DFT results

adlayer of NH on the Al termination of Ni₂Al₃(10-11), 1.21 nm² of surface per periodic cell | r2SCAN+rVV10//rev-vdW-DF2 (remark: not checked against measurements; the surface itself rearranges; lies above a mixture of thinner and denser layers in rev-vdW-DF2) | mean formation energy per adsorbate at 11.6 per nm², against NH₃(g) and H₂(g) -0.92 eV